Compound  Case  Method  Remark  log10(A / s⁻¹) for the reaction from the adsorbed state at 250 °C  log k (base 10, k in s⁻¹) for the surface reaction from the adsorbed state at 250 °C
clean Ru(0001)  reaction Rh(acac)3 → Rh(acac)2* + acac* (Rh(acac)3 = tris(acetylacetonato)rhodium) at a full inhibitor layer of aniline (bound by aniline → C6H6N* + ½ H2; 1.9 per nm²), 1.57 nm² supercell, gas pressure 10 Pa  transition-state theory on r2SCAN+rVV10  not checked against measurements; with estimated vibrations  9.1  -9.9